DFT results

amorphous Al2O3 with 7.2 OH per nm², reaction SiMe2(tBu)(NMe2) → SiMe2(tBu)* + NMe2* (SiMe2(tBu)(NMe2) = (tert-butyl)(dimethylamino)dimethylsilane), 1.11 nm² cell by r2SCAN+rVV10 (remark: one patch of a glass that a learned potential made; other bonds change too; the slab has a lower form) => net Bader charge of the reacting Al atom at the TS 2.58 e, net Bader charge of the reacting O atom at the TS -1.45 e, net Bader charge of the reacting Si atom at the TS 2.80 e, net Bader charge of the reacting N atom at the TS -1.33 e
(10-10) face of AlN with one F adsorbed on each topmost Al site and one H on each topmost N site, etch step *NH + HF(g) → F (on 1 Al) + *NH-H (HF splitting its H-F bond), 0.93 nm² cell by r2SCAN+rVV10 (remark: charges from the smooth valence density) => net Bader charge on the Al atom involved in the reaction at the transition state 2.47 e, net Bader charge on the N atom involved in the reaction at the transition state -1.99 e, net Bader charge on the F atom involved in the reaction at the transition state -0.81 e, net Bader charge on the H atom involved in the reaction at the transition state 0.59 e
amorphous SiO2 with 4.1 OH/nm², reaction O-H* + O-AlMe2* → (O)2AlMe* + CH4 (later ligand exchange; following O-H* + AlMe3 → O-AlMe2* + CH4; the grafted Al is bonded to one O and one OH of the surface), 1.45 nm² cell by r2SCAN+rVV10 (remark: one patch of a glass that a learned potential made) => net Bader charge of the reacting Al atom at the saddle point 2.50 e, net Bader charge of the reacting C atom at the saddle point -0.75 e
amorphous Si3N4 with 4.3×10¹⁴ cm⁻² NH2 and 4.3×10¹⁴ cm⁻² NH, reaction N-H* + AlHMe2 → N-AlHMe* + CH4 (AlHMe2 = hydridodimethylaluminium), 1.16 nm² cell by r2SCAN+rVV10 (remark: one patch of a glass that a learned potential made; the slab has a lower form) => net Bader charge of the reacting Al atom at the TS 2.41 e, net Bader charge of the reacting C atom at the TS -0.61 e
clean Cu(111), reaction AlHMe2 → AlHMe* + Me* (AlHMe2 = hydridodimethylaluminium), 0.88 nm² cell by r2SCAN+rVV10 => net Bader charge of the reacting Al atom at the TS 2.06 e, net Bader charge of the reacting C atom at the TS -0.38 e